Simulation summary

Formula & System & Theory & Remark & Ionisation energy [eV] \\
\hline
SnS & sheet & r²SCAN & doubtful: it relaxed to a cell whose proportions differ from the given one's by over 8% & 5.02 \\
NaSbSeTe & 2D slab, uniaxial ε = -1.2% along the shortest lattice translation & PBEsol & - & 4.63 \\
GaTe & sheet & PW91 & - & 5.35 \\
BiScSb$_{2}$Te$_{6}$ & 2D slab & PBEsol & doubtful & 4.87 \\